Calculated properties

| Formula | Space group | Method | Result |
|---|---|---|---|
| BaCeW2N6 | Amm2 | r²SCAN | mean Bader charge (Ba) 1.49 e; mean Bader charge (Ce) 2.14 e; mean Bader charge (W) 2.55 e; mean Bader charge (N) -1.45 e |
| B2 Fe2 Ho1 | I4/mmm | r²SCAN | mean interband ε2 from 800 to 2500 nm 27 |
| RbLiF2 | C2/c | r²SCAN | elastic constant (C11) 71.5 GPa; elastic constant (C12) 18.4 GPa; elastic constant (C13) 24.4 GPa; elastic constant (C22) 55.8 GPa; elastic constant (C23) 21.1 GPa; elastic constant (C33) 67.1 GPa |
| In1 O12 P3 Zr2 | R3̄c | r²SCAN | r2SCAN gap without the coupling 4.37 eV |
| RuPtZnAl | F-43m | r²SCAN | plasma frequency 6.15 eV; rms Fermi velocity 8.50 ×10⁵ m/s; resistivity times mean free path 11.1 ×10⁻¹⁶ Ω m² |
| LaYbSn | I4/mmm | r²SCAN | electrons per atom (filled shells, La 5d) 2.0; band centre from the Fermi level (filled shells, La 5d) -1.51 eV; electrons per atom (filled shells, La 4f) 0.1; band centre from the Fermi level (filled shells, La 4f) -1.14 eV; electrons per atom (filled shells, Yb 5d) 1.6; band centre from the Fermi level (filled shells, Yb 5d) -2.18 eV |
| NaAc(CO3)2 | Pmc21 | r²SCAN | bulk over shear modulus 2.24; longitudinal sound speed 4.81 km/s; transverse sound speed 2.54 km/s; mean sound speed 2.84 km/s; Debye temperature 362 K; minimum lattice thermal conductivity 1.0 W/(m K) |
| Cu3 O4 Ra1 | Cmmm | HSE | theoretical band gap 2.78 eV |
| LaGeSe3 | P21/c | r2SCAN+rVV10 shifted to the HSE06 gap | refractive index at long wavelengths 2.76; electronic permittivity 7.62; refractive index at 589 nm 3.02; birefringence at long wavelengths 0.040; birefringence at 589 nm 0.075; onset of direct absorption at 1 per μm 2.59 eV |
| Al1 Cl6 Cr1 | C2 | r2SCAN+U+rVV10 | electron mass (at 6° from [101]) 3.9 m_e; electron mass (along b) 9.4 m_e; electron mass (at 7° from [10−1]) 30 m_e |
| Ca3Ni3Al | Cmcm | r²SCAN | nearest neighbours (Ni–Ni) 2.41 Å; nearest neighbours (Ni–Al) 2.43 Å; nearest neighbours (Ca–Ni) 2.78 Å |
| Cu3Ag | P21/m | r²SCAN | plasma frequency 7.96 eV; rms Fermi velocity 10.3 ×10⁵ m/s; resistivity times mean free path 8.33 ×10⁻¹⁶ Ω m²; lowest plasma frequency 7.89 eV; highest plasma frequency 8.00 eV; resistivity times mean free path along best axis 7.87 ×10⁻¹⁶ Ω m² |
| B1 K1 Mg1 O3 | P2₁3 | r2SCAN shifted to the HSE06 gap | refractive index at long wavelengths 1.54; electronic permittivity 2.39; refractive index at 589 nm 1.56; Abbe number 72; onset of direct absorption at 1 per μm 6.94 eV; theoretical onset above band gap 0.71 eV |
| F6 Ni1 Re1 | R3̄ | r2SCAN+U | bulk modulus 36 GPa |
| Ba2 Lu2 O5 | P4/mmm | r²SCAN | r2SCAN gap without the coupling 2.36 eV |
| Bi1 Ga1 Pd2 Zr2 | I4̄2d | r²SCAN | electron mass (in the ab plane) 0.53 m_e; electron mass (along c) 1.1 m_e |